Crystal & Symmetry & Case & Theory & Remark & Result \\
\hline
Co1 Ni4 Ru3 & #123 & cell parameters taken from CoPt3Ni4 & TASK & - & electronic density of states near the Fermi level (within about 0.2 eV) 1.438 states/eV per atom; spin polarization around the Fermi energy -23.29 %; highest spin moment of any atom 2.144 μ_B \\
Si6 Ta2 Zr1 & #21 & - & r²SCAN & - & electronic density of states near the Fermi level (within about 0.2 eV) 0.203 states/eV per atom \\
Ag2 P2 Sr1 & #139 & - & DFT-LDA & - & electronic density of states near the Fermi level (within about 0.2 eV) 0.373 states/eV per atom \\
Al1 Cu1 Rh2 & #225 & - & WC & - & electronic density of states near the Fermi level (within about 0.2 eV) 0.989 states/eV per atom; Fermi-surface average of vF 3.488 10⁵ m/s \\
CaLa2Se3 & P-3m1 & - & DFT-LDA & - & electronic density of states near the Fermi level (within about 0.2 eV) 0.455 states/eV per atom \\
In1 Sn7 & #121 & - & HSE & doubtful: the k-mesh, or the interpolation on it, may be too coarse & electronic density of states near the Fermi level (within about 0.2 eV) 0.436 states/eV per atom \\
TaNbW2 & Fm-3m & - & r²SCAN & - & electronic density of states near the Fermi level (within about 0.2 eV) 0.712 states/eV per atom; Fermi-surface average of vF 6.830 10⁵ m/s; Drude ħω_p (rms average over x, y and z) 8.049 eV; product of resistivity and electron mean free path, averaged over directions 6.541 10⁻¹⁶ Ω m² \\
TiWB & Cmcm & - & HSE & - & electronic density of states near the Fermi level (within about 0.2 eV) 0.377 states/eV per atom \\
Nb1 Pt1 Ta2 & #123 & - & LDA (VWN)+SOC & - & electronic density of states near the Fermi level (within about 0.2 eV) 0.906 states/eV per atom; Fermi-surface average of vF 3.320 10⁵ m/s \\
Cu1 In2 Pd5 & #139 & - & r²SCAN & doubtful & electronic density of states near the Fermi level (within about 0.2 eV) 0.363 states/eV per atom \\
S4 Sc3 & #139 & (100) in-plane biaxial strain of +1.6% & GGA-PBEsol & - & electronic density of states near the Fermi level (within about 0.2 eV) 0.272 states/eV per atom; strain-induced change in total energy 6.700 meV per atom; mean in-plane normal stress in the tension-positive convention 3.365 GPa \\
Ag1 As1 Pt1 & #216 & - & r²SCAN & - & electronic density of states near the Fermi level (within about 0.2 eV) 0.459 states/eV per atom; Fermi-surface average of vF 7.440 10⁵ m/s; Drude ħω_p (rms average over x, y and z) 5.943 eV; product of resistivity and electron mean free path, averaged over directions 10.55 10⁻¹⁶ Ω m² \\
Pb1 Pd5 & #155 & - & optB88-vdW & - & electronic density of states near the Fermi level (within about 0.2 eV) 0.764 states/eV per atom \\
Cu2 S1 Te2 & #12 & (001) in-plane biaxial strain of +3% & optB86b-vdW & - & electronic density of states near the Fermi level (within about 0.2 eV) 0.458 states/eV per atom \\
Cs2 F5 Hg1 & #123 & - & r²SCAN & - & electronic density of states near the Fermi level (within about 0.2 eV) 0.766 states/eV per atom \\
Pd1 Se1 Te1 & #31 & - & MS0 & - & electronic density of states near the Fermi level (within about 0.2 eV) 0.502 states/eV per atom; total-energy difference E − E_P3m1 80.49 meV per atom \\